Calculated properties

Crystal & Space group & Theory & Result \\
\hline
C1 N4 Ti2 W3 & P3m1 & HSE06 & calculated band gap 0.00 eV \\
Pb1 Sn4 & I4/m & PBEsol & elastic constant C11 59.97 GPa; elastic constant C12 42.48 GPa; elastic constant C13 56.56 GPa; elastic constant C33 49.21 GPa; elastic constant C44 16.35 GPa \\